{"compound": "a Si dangling bond (backed by two O and one Si) near the interface of SiO2 on Si(001) (model 2)", "system": "0.9 Å into the amorphous SiO2 from interface 1, total charge 0, reaction: Si-F + H2O → Si-OH + HF", "method": "HISS", "remark": "one path at one site in one model; not checked against measurements", "energy of the initial state relative to the neutral passivated site alone and H2O in the gas [eV]": -0.11, "energy of the transition state relative to the neutral passivated site alone and H2O in the gas [eV]": 1.36}
{"compound": "a Si dangling bond (backed by three Si) near the interface of HfO2 on Si(001)", "system": "0.7 Å into the Si from interface 2, the lower (001) face of Si against HfO2, total charge 0, reaction: Si-Cl + H2O → Si-OH + HCl", "method": "RPBE", "remark": "one path at one site in one model; an end point may not be fully relaxed; not checked against measurements", "energy of the initial state relative to the neutral passivated site alone and H2O in the gas [eV]": 1.14}